formula, case, functional, remark, core-level O 1s binding-energy shift (relative to its element's mean in the defect-free film) [eV]
InGaZnO4 quenched into the amorphous state at 3 K ps⁻¹, "O atom (neighbours Ga at 1.82 Å (which has 4 O), Zn at 1.98 Å (5 O), Zn at 2.03 Å (4 O), In at 2.24 Å (6 O); 2.3 Å from the defect) at an O vacancy (charge +2; the missing O was bonded to 2 Ga and 2 Zn; nearest metals Ga at 2.1 Å, Zn at 2.2 Å, Zn at 2.3 Å, Ga at 2.3 Å and In at 3.4 Å)", LAK ΔSCF on r2SCAN geometries, "not checked against measurements; a learned potential made the glass; without the cell's charged background, about 0.2 eV higher per unit of positive charge", 0.00